r²SCAN molecular dynamics run on hexagonal gallium mononitride in P6_3mc, #186, Ga PKA, WZ, 4 bonds to N, 192-atom cell, 0 K, knock-on ≈3° off [10-10], 59° from head-on with a bonded atom, impact parameter b = 0.6 Å to N 3.7 Å ahead, E_PKA = 51.4 eV, single run finished: recoil atom displacement after 5.66 fs = 0.67 Å, recoil atom displacement after 7.57 fs = 0.89 Å, recoil atom displacement after 11.47 fs = 1.33 Å, recoil atom displacement after 17.59 fs = 1.96 Å, recoil atom displacement after 25.78 fs = 2.63 Å, recoil atom displacement after 38.61 fs = 3.35 Å
r²SCAN molecular dynamics run on Sb2Te3, recoiling Sb atom, tetradymite structure, bonded to 6 Te, 140-atom cell at 0 K, at r2SCAN+rVV10's lattice, kicked along [-1 0.39 0.61 0.14], 19° from pointing at a bonded neighbour, on a line that passes 1.0 Å from the Te atom 2.8 Å ahead, one trajectory after a recoil of 20.6 eV finished: recoil atom displacement after 77.94 fs = 2.40 Å, recoil atom displacement after 114.58 fs = 3.04 Å, recoil atom displacement after 170.48 fs = 3.24 Å, recoil atom displacement after 259.51 fs = 3.48 Å, recoil atom displacement after 387.01 fs = 4.03 Å, recoil atom displacement after 574.51 fs = 3.78 Å
r²SCAN molecular dynamics run on aluminium trifluoride, F PKA, α-AlF3 structure, struck atom bonded to 2 Al, 176-atom cell, T = 0 K, recoil about 3° from the reverse of one bond vector, 29° off the nearest bond vector, 57° to the c axis, passing 0.8 Å from the F atom 5.0 Å ahead, one 39.1 eV recoil run finished: recoil atom displacement after 30.71 fs = 2.58 Å, recoil atom displacement after 46.53 fs = 2.66 Å, recoil atom displacement after 67.36 fs = 2.88 Å, recoil atom displacement after 102.41 fs = 3.77 Å, recoil atom displacement after 153.81 fs = 3.45 Å, recoil atom displacement after 227.25 fs = 2.99 Å
r²SCAN molecular dynamics run on trisilicon tetranitride, N PKA, β-Si3N4, site on a 3-fold axis, CN = 3 (Si), 182 atoms, T = 0 K, recoil along the Miller–Bravais direction [-0.96 1 -0.04 0.97], 15° from the closest bond vector, passing 0.5 Å from the Si atom 1.7 Å along the path, one MD run at E_PKA = 42.8 eV finished: recoil atom displacement after 2.32 fs = 0.54 Å, recoil atom displacement after 3.77 fs = 0.80 Å, recoil atom displacement after 5.58 fs = 0.93 Å, recoil atom displacement after 7.89 fs = 0.98 Å, recoil atom displacement after 12.16 fs = 1.19 Å, recoil atom displacement after 17.73 fs = 1.57 Å
r²SCAN molecular dynamics run on ordered In0.5Ga0.5As, In PKA, CuAu-ordered zinc blende, PKA bonded to 4 As, 144-atom supercell, 0 K, recoil ≈3° off [-1-1-1], 67° from the nearest bond direction, impact parameter 2.1 Å to the As atom 4.3 Å ahead, single trajectory at E_PKA = 9.09 eV (remark: may be off, as a trajectory didn't conserve energy well) finished: recoil atom displacement after 8.04 fs = 0.31 Å, recoil atom displacement after 10.99 fs = 0.42 Å, recoil atom displacement after 16.99 fs = 0.65 Å, recoil atom displacement after 23.17 fs = 0.87 Å, recoil atom displacement after 32.79 fs = 1.21 Å, recoil atom displacement after 49.94 fs = 1.76 Å
r²SCAN molecular dynamics run on cubic aluminium arsenide in F-43m, #216, As PKA, E_PKA = 32.6 eV, one run, T = 0 K, 144 atoms, CN = 4 (Al), initial velocity ≈3° off [110] and 33° off the PKA→bonded neighbor vector, impact parameter b = 0.2 Å to As 4.0 Å ahead finished: recoil atom displacement after 59.97 fs = 3.11 Å, recoil atom displacement after 89.89 fs = 3.65 Å, recoil atom displacement after 134.5 fs = 4.36 Å, recoil atom displacement after 202.79 fs = 5.03 Å, recoil atom displacement after 302.63 fs = 4.45 Å, recoil atom displacement after 452.71 fs = 3.29 Å
r²SCAN molecular dynamics run on MoS2, recoiling S atom, 2H polytype, bonded to 3 Mo, 150-atom cell at 0 K, at r2SCAN+rVV10's lattice, kicked along [-1 0.04 0.96 0.42], 4° from pointing at a bonded neighbour, on a line that passes 0.2 Å from the Mo atom 2.4 Å ahead, one trajectory after a recoil of 24.8 eV finished: recoil atom displacement after 39.93 fs = 0.76 Å, recoil atom displacement after 58.81 fs = 1.73 Å, recoil atom displacement after 87.36 fs = 2.69 Å, recoil atom displacement after 132.12 fs = 3.15 Å, recoil atom displacement after 196.41 fs = 4.51 Å, recoil atom displacement after 298.23 fs = 4.75 Å
r²SCAN molecular dynamics run on boron nitride, N PKA, hexagonal BN structure, bonded to 3 B, 192-atom cell at 0 K, at r2SCAN+rVV10's lattice, kicked about 3° off [11-20], 33° from pointing at a bonded neighbour, on a line that passes 0.1 Å from the N atom 2.5 Å ahead, one trajectory after a recoil of 32.6 eV finished: recoil atom displacement after 2.66 fs = 0.54 Å, recoil atom displacement after 3.76 fs = 0.72 Å, recoil atom displacement after 5.64 fs = 0.98 Å, recoil atom displacement after 7.93 fs = 1.23 Å, recoil atom displacement after 11.66 fs = 1.53 Å, recoil atom displacement after 17.36 fs = 1.82 Å
r²SCAN molecular dynamics run on Si2N2O, recoiling O atom, sinoite structure, axes c < b < a, bonded to 2 Si, 200-atom cell at 0 K, kicked about 3° off [010], 74° from pointing at a bonded neighbour, on a line that passes 1.6 Å from the Si atom 0.4 Å ahead, one trajectory after a recoil of 18.8 eV finished: recoil atom displacement after 312.31 fs = 5.52 Å